First-principles data

Compound & Symmetry & Case & Method & Result \\
\hline
gaseous Zn(acac)2⁻ & - & doublet, anion of: bis(acetylacetonato)zinc & ωB97X-D3(BJ) & shortest Zn-O distance (center to ligand) 1.903 Å; longest Zn-O distance (center to ligand) 2.033 Å; smallest O-Zn-O angle 90 degrees; largest O-Zn-O angle 115 degrees \\
ZnO & P63mc & wurtzite structure, in shear on (11-22) along [-1-123], other stresses relaxed & r²SCAN & shortest Zn-O distance (among the unstrained crystal's neighbours, at the highest stress) 1.97 Å; longest Zn-O distance (among the unstrained crystal's neighbours, at the highest stress) 2.00 Å \\